Computed values

NaBaSrO₆I (F-43m, cubic) by HSE06 (remark: doubtful: the cell and its end members may not have kept one structure) → formation energy referenced to the Fm-3m phases of NaBa₂O₆I and NaSr₂O₆I 6.582 meV per atom